Computed values

crystal; system; method; remark; base-10 logarithm of the reaction probability per incident gas molecule at 300 °C, if not blocked by the layer
dissociation of adsorbed CH₃CH₂I into adsorbed CH₃CHI and H on I-precovered Ru(0001) (4.9 I atoms per nm²); 1.02 nm² cell; harmonic transition-state theory on RPBE//rev-vdW-DF2; any barrier to entering the layer is left out; -20.8
the reaction Mo(PhEt)2* → Mo(PhEt)* + PhEt* on Mo(110) precovered with 9.1 NH per nm²; 1.75 nm² cell, PhEt: ethylbenzene; harmonic transition-state theory on optB88-vdW//rev-vdW-DF2; "the same calculation in rev-vdW-DF2 missed its lab check on clean surfaces' barriers; the layer has a lower arrangement that the search missed; the path may rise further; only an estimate, as no saddle converged; may be too fast, as any rise to the separated fragments isn't counted"; -10.3
reaction Rh(acac)(cod)* → Rh(cyclo[CH2CH2CHCHCH2CHCHCH])(acac)* + H* on Rh(111) precovered with 4.5 C2H5 per nm²; 1.57 nm² cell, acac: acetylacetonate, cod: 1,5-cyclooctadiene; harmonic transition-state theory on rev-vdW-DF2; "this method missed its lab check on clean surfaces' barriers; any barrier to entering the layer is left out; may be too fast, as any rise to the separated fragments isn't counted"; -5.2